Calculated properties

Within r²SCAN+rVV10, tetragonal Th2N2ClF (space group P4/nmm, tetragonal) is found to have a computed band gap E_g of 2.95 eV.